Th2Al2C3 in Pnnm, (1 0 0) surface / r²SCAN+rVV10 / surface energy 1.8 J/m²
SrTaAsS in P63mc, (10-10) surface / DFT (r2SCAN) / surface energy 0.8 J/m²
ScCuGe in P-62m / DFT (r2SCAN) / volume 16 Å³ per atom
ZrCuSi2 in P4/nmm / DFT-PBE / density 5.61 g/cm³ / energy above competing phases 17 meV/atom / cohesive energy 5.25 eV/atom / states at Fermi level 0.40 per eV per atom